DFT results

| compound | space group | case | method | remark | result |
|---|---|---|---|---|---|
| SnCSi₆ | Cm | - | PET-OMAD-S (machine-learned potential) | - | volume 18.5 Å³/atom |
| LaTaSi | P4/nmm | - | rev-vdW-DF2 | doubtful: it includes the strain energy of another functional's geometry | energy of formation -0.49 eV/atom |
| Mo₃Ti₂Nb | Amm2 | - | HSE06 | - | density of states within about 0.2 eV of the Fermi level 0.904 states/eV per atom |
| Zn₂CdS₃ | R3m | - | GGA-PBEsol | - | lattice constant a 3.880 Å; lattice constant c 28.92 Å; density 4.484 g/cm³; mean distance to the nearest neighbour 2.348 Å |
| CaBaOS | P6₃mc | - | LC-ωPBE | - | calculated smallest direct gap 9.502 eV |
| In3AlPAs3 | P3m1 | - | HSE06 | doubtful: it includes the strain energy of another functional's geometry | energy of formation -0.39 eV/atom |
| ordered In₀.₈Ga₀.₂As₀.₆Sb₀.₄ | Cm | - | SevenNet-l3i5+D3(BJ) (machine-learned potential) | - | lowest optical phonon at the zone centre (negative if imaginary) 31.87 cm⁻¹ |
| ordered In₀.₄Ga₀.₆P₀.₆As₀.₄ | R3m | +1% biaxial strain in the (11-20) plane | r²SCAN | - | lowest optical phonon at the zone centre (negative if imaginary) 40.23 cm⁻¹ |
| TiInF₅ | Imm2 | - | r²SCAN | - | volume 19.1 Å³/atom |
| Al₃In₃P₂Sb₄ | P3m1 | at 6 GPa | GGA-PBEsol | - | volume 26.2 Å³/atom |
| Mo₃Nb₂ | R-3m | - | r²SCAN | - | density of states within about 0.2 eV of the Fermi level 0.526 states/eV per atom |
| PNO₂F₆ | C2/m | - | HSE06+D3(BJ) | - | energy of formation -1.90 eV/atom |